Simulation summary

Crystal; Symmetry; Case; Functional; Remark; Result
Ca2La2Ag8Si7Ge; Cm; dopant pair: middle; DFT (r2SCAN); -; "density of states within about 0.4 eV of the Fermi level 0.267 states/eV per atom; interaction energy of the pair (negative for attraction) 0.018 eV"
Cs2RhF4Cl2(100) surface; I4/mmm; slab thickness = 10.4 Å; HSE03; -; largest spin moment on one atom 0.694 μB
CoPtNiAl(11-20) surface; R3m; slab thickness = 8.1 Å; DFT (r2SCAN); -; work function 4.5 eV
CaYAgIn; F-43m; neutral antisite Ag on the Ca sublattice, cell size N_atoms = 32; SCAN+rVV10; -; density of states within about 0.4 eV of the Fermi level 0.504 states/eV per atom
BaCa2Au2; Cmc21; neutral Au vacancy (7-fold site), 30-atom cell; hybrid DFT (HSE06); -; density of states within about 0.4 eV of the Fermi level 0.595 states/eV per atom
In3Ga3AlAs7; P1; neutral Al-on-Ga antisite (site 2 of 3), 28-atom cell, from the pure elements; DFT (PBEsol); -; formation energy -0.3 eV
Ni2SeS3; P-3m1; two-dimensional crystal, N = 2 layers; HISS; -; calculated band gap 0.0 eV
CsVS3; P-1; (110) surface, 9.9 Å film; DFT (PBEsol); -; surface energy 0.2 J/m2
CsRbIn2O2; Cm; -; DFT (r2SCAN); -; volume 27 Å³/atom
Cs2SnCl2At2(100) surface; I4/mmm; slab thickness = 13.9 Å; r2SCAN+D3(BJ)-ATM; -; electron affinity 2.8 eV
chalcopyrite silver aluminum telluride; -; Sc replacing Ag, substitution level 1/10; MACE-MPA-0 (machine-learned potential); -; substitution energy -0.4 eV
YScCu; I4mm; (110) surface, 9.4 Å film; DFT (r2SCAN); -; density of states within about 0.2 eV of the Fermi level 1.096 states/eV per atom
BaO6Br2; C2/c; neutral Br vacancy, 36-atom cell; DFT (r2SCAN); -; "calculated widest gap near the Fermi level 1.762 eV; calculated gap between filled and empty levels 1.762 eV"
Cs2Sb2Al2O7; P-3m1; (10-11) surface, 8.7 Å film; BLYP; doubtful: it includes the strain energy of another functional's geometry; surface energy 0.6 J/m2
Ru7Ir5; P3m1; Pd replacing Ru (site 3 of 7), 14.3% Pd substitution; DFT (r2SCAN); -; density of states within about 0.4 eV of the Fermi level 0.928 states/eV per atom
AgPdZnSi2; C2; -; DFT (r2SCAN); -; "density 6.621 g/cm³; mean distance to the nearest neighbour 2.459 Å; mean distance from Pd to its 9 nearest neighbours 2.628 Å; mean distance from Ag to its 9 nearest neighbours 2.691 Å"